## monoclinic Pd2Ge2S4TeSe [#8]
rev-vdW-DF2 results
enthalpy of formation: -0.3 eV atom⁻¹

## Ca2MnBr6 [C2/m], sheet, 1 layer
optPBE-vdW results
remark: doubtful: it includes the strain energy of another functional's geometry
enthalpy of formation: -1.9 eV atom⁻¹

## rhombohedral Au2Cu3 intermetallic [#166]
OFR2 results
remark: doubtful: it includes the strain energy of another functional's geometry
enthalpy of formation: 0.1 eV atom⁻¹

## tetragonal La4Zn2O (lanthanum zinc oxide) [#139]
GAM results
remark: doubtful: it includes the strain energy of another functional's geometry
enthalpy of formation: -0.6 eV atom⁻¹

## CdI2-type HfSe2, 2D sheet, 1 layer
DFT-r2SCAN results
remark: doubtful: it includes the strain energy of another functional's geometry
enthalpy of formation: -1.5 eV atom⁻¹

## trigonal Sc2GaF9 (scandium gallium fluoride) [#164]
DFT (LDA) results
remark: doubtful: it includes the strain energy of another functional's geometry
enthalpy of formation: -3.7 eV atom⁻¹

## chalcopyrite ZnGeSb2 [I-42d]
DFT-PBEsol results
enthalpy of formation: 0.0 eV atom⁻¹

## monoclinic Mg2Y6C (magnesium yttrium carbide) [#12]
PET-MAD-S 1.6 (machine-learned potential) results
remark: doubtful
enthalpy of formation: -0.2 eV atom⁻¹